{"compound": "IGZO", "space_group": "R3m, no. 160", "system": "point defect Sc_In, ordered structure, neutral defects, concentration 1 × 10²⁰ cm⁻³, directionally averaged", "method": "HSE06 (partly with r2SCAN force constants) + T-matrix and Boltzmann transport", "remark": "the same calculation in r2SCAN missed its lab check; the real, disordered material conducts heat much less well", "lattice thermal conductivity at 300 K (with only the defect's mass change) [W/(m K)]": 24.1, "lattice thermal conductivity at 300 K (with only the defect's force-constant change) [W/(m K)]": 25.1}
{"compound": "wurtzite AlN doped with 16.7% B on the cation sites", "system": "(0001) layer biaxially strained by 0%, one Al₄₀B₈N₄₈ quasirandom cell, no configurational averaging", "method": "r2SCAN+rVV10", "remark": "this method missed its lab check", "optical permittivity perpendicular to c": 4.34, "optical permittivity along c": 4.52}
{"compound": "polar orthorhombic (Pca21) HfO2 with Sn on 3.12% of the cation sites and uncompensated vacancies on 3.12% of the O sites", "system": "stress-free, one quasi-random Hf31SnO62 cell", "method": "DFT (PBEsol)", "remark": "not checked against measurements", "theoretical band gap (counting any defect levels) [eV]": 1.62}
{"compound": "surface reaction Al(CH₃)₃(a) → Al(CH₃)₂(a) + CH₃(a) on Al-terminated θ-CuAl₂(001) with a pre-existing CH₃ adlayer of density 6.8 nm⁻²", "system": "in-plane cell area 1.46 nm²", "method": "RPBE//rev-vdW-DF2", "remark": "the surface itself rearranges; the layer rearranges into a higher form than its reference, and a lower one may exist; it binds differently on the clean surface", "energy of the transition state less that on the clean surface, both relative to the gas [eV]": 2.32}
{"compound": "GaAs (F-43m) with Bi on 6.25% of the As sites (1.4×10²¹ cm⁻³)", "system": "periodic array of neutral dopants, at the undoped r2SCAN lattice, no spin-orbit coupling", "method": "TASK on r2SCAN geometries", "remark": "not checked against measurements", "number of free carriers per dopant in the host's bands": 0.00}
{"compound": "gaseous SiF", "system": "name: fluorosilylidyne radical", "method": "PBE0-D3(BJ)//ωB97X-D3(BJ)", "adiabatic ionization energy [eV]": 7.52}
{"compound": "single O atom bound to the Ir(111) slab already carrying 1.9 C2H5C5H4 fragments per nm²", "system": "in-plane cell area 1.61 nm²", "method": "rev-vdW-DF2", "shortest bond from adsorbate O to surface Ir [Å]": 2.07}
{"compound": "non-crystalline Ga-Zn oxide of metal composition Ga:Zn = 1:5", "system": "O atom (bonded to 4 Zn; 2.63 Å from the defect) at an O vacancy holding one H (charge -1; as H on metal; the missing O was bonded to 4 Zn; nearest metals Zn at 1.8 Å, Zn at 1.8 Å, Zn at 2.2 Å, Zn at 2.7 Å and Zn at 3.3 Å)", "method": "LAK on r2SCAN geometries", "remark": "such values missed their lab check; a learned potential made the glass; metals trap two of the electrons, and in HSE06 such forms are almost never as stable as charge +1", "quadrupole coupling C_Q of ¹⁷O [MHz]": -2.03}
{"compound": "gaseous RhF5", "system": "name: rhodium pentafluoride", "method": "binary-encounter-Bethe (BEB) theory on Hartree-Fock orbitals with an ωB97M-V threshold", "remark": "not checked against measurements; its ionization threshold is unsure; Hartree-Fock's electronic state may differ from DFT's", "total electron-impact ionization cross section at 15 eV [Å²]": 0.0297, "total electron-impact ionization cross section at 20 eV [Å²]": 0.457, "total electron-impact ionization cross section at 30 eV [Å²]": 2.72, "total electron-impact ionization cross section at 50 eV [Å²]": 5.66, "total electron-impact ionization cross section at 70 eV [Å²]": 7.06, "total electron-impact ionization cross section at 100 eV [Å²]": 7.88}
{"compound": "gaseous N2F2", "system": "name: difluorodiazene", "method": "PBE0-D3(BJ)//ωB97X-D3(BJ)", "remark": "not checked against measurements", "adiabatic electron affinity (the anion is in loosely held pieces) [eV]": 3.22, "anion vertical detachment energy (the anion is in loosely held pieces) [eV]": 4.58}
{"compound": "ferroelectric Pca2_1 Hf₀.₅Zr₀.₅O₂(001) film sandwiched between Mo(110) electrodes under short-circuit conditions", "system": "8 cation planes thick, ordered alloy, bcc Mo strained to fit the film, abrupt single-domain model, polarization counted from cubic fluorite, with La in place of all the outermost cations and 1/2 O removed for each outermost cation at its top interface", "method": "LDA on r2SCAN+rVV10 geometries", "remark": "not checked against measurements; such voltages were far off in lab checks, mostly with the wrong sign", "built-in voltage (top electron barrier minus bottom, at zero displacement field) [V]": 0.37}
{"compound": "clean Si0.25Ge0.75(001)-2×1", "system": "band of the Ge-H stretch of GeH3 bonded to Si (one mode per cell) at the reacting site after the step GeH4(g) → GeH3* + H* (at the two atoms of one dimer (bare Si and bare Si)), in-plane cell area of 2.5 nm²", "method": "DFT (PBEsol)", "remark": "not checked against measurements; the product may have lower forms; rough, from few k-points", "infrared intensity (per cell, summed over both in-plane directions) [km/mol]": 62}